First-principles data

| Formula | Space group | Case | Method | Remark | Result |
|---|---|---|---|---|---|
| Bi2S3 | R-3c | - | SevenNet-0 (machine-learned potential) | without LO-TO splitting | highest zone-center phonon frequency 292 cm-1 |
| CaAg2 | Imma | -3% biaxial strain in the (010) plane | GGA-PBEsol | - | density of states within about 0.2 eV of the Fermi level 0.388 states/eV per atom; energy relative to the unstrained cell 17.66 meV/atom; mean in-plane stress, positive in tension -4.412 GPa |